Within r²SCAN, an O atom (bonded to 2 In and 1 Ga at 1.85 to 2.19 Å) in a-InGaZnO₄ (cooling rate 3 K/ps) (pristine, quenched model 1) (remark: such values missed their lab check; a learned potential made the glass) is found to have a NQCC C_Q for ¹⁷O of 3.74 MHz and a quadrupolar asymmetry of 0.52.